Simulation summary

Crystal	Space group	System	Theory	Surface energy [J/m²]
AgCdInSe3 (0 1 0) surface	Cm	film thickness 4.3 Å	r2SCAN	0.29